Crystal  System  Functional  Remark  log10 of the ratio of the uptake rate on Mo(110) to that on Si3N4 at 150 °C  log10 of the ratio of the uptake rate on Mo(110) to that on Si3N4 at 250 °C  log10 of the ratio of the uptake rate on Mo(110) to that on Si3N4 at 350 °C
pristine Mo(110) compared with an amorphous Si3N4 surface carrying 4.3 NH2 and 4.3 NH groups per nm²  initial uptake of tricarbonyl(cycloheptatriene)molybdenum with no inhibitor, precursor supplied at 10 Pa  transition-state theory on optB88-vdW//r²SCAN+rVV10 (no better than guessing on published processes)  r2SCAN+rVV10 missed its lab check on sticking probabilities; first steps on ideal surfaces, not a film's selectivity; one patch of a glass that a learned potential made; the slab has a lower form; this approach missed its lab check on selectivity; uptake on Mo(110) may be too high  12.3  11.0  10.1